Calculated properties

At the r2SCAN+rVV10 level, the reaction La-O + HBr → La-Br + H-O of one molecule with one La-O bond in amorphous La2Si2O7 (at one 2.64 Å bond picked for a low product, with the attacked La bonded to 9 O, and the leaving O to 3 La at angles of 95° and 138° to the bond) (remark: this method missed its lab check on reaction energies; a learned potential made the glass; other bonds change too; the search is unsure in glasses with a metal; the molecule falls apart with no barrier; the attacked bond doesn't fully break) shows a ΔE_rxn (vs. free molecule + empty glass, negative = favourable) of -1.97 eV.

According to PBE0-D3(BJ) on r2SCAN+rVV10 geometries, the reaction Si-O + H2S → Si-SH + H-O of one molecule with one Si-O bond in a-SiO2 with OH:Si = 1:6 (Si36O75H6 cell) (single typical site: bond length 1.59 Å, Si under attack with 4 O neighbors, departing O with 2 Si neighbors and a bond angle of 172°) (remark: the same calculation in r2SCAN+rVV10 missed its lab check on reaction energies; the glass is a bond-switching model; the attacked bond doesn't fully break) has a ΔE_rxn (vs. free molecule + empty glass, negative = favourable) of 1.60 eV.

At the rev-vdW-DF2 level, fluorine loss from adsorbed SiF2I (SiF2I* → SiFI* + F*) on the Mo/Si-terminated (110) slab of tetragonal MoSi2 (remark: not checked against measurements) shows a reaction energy for separately adsorbed reactants and products of 0.85 eV.

At the rev-vdW-DF2 level, the reaction CF* → C* + F* on Ru(0001) precovered with 3.9 CN per nm² (slab cell with a surface area of 1.02 nm²) (remark: not checked against measurements) shows a reaction energy for separately adsorbed reactants and products of 0.15 eV.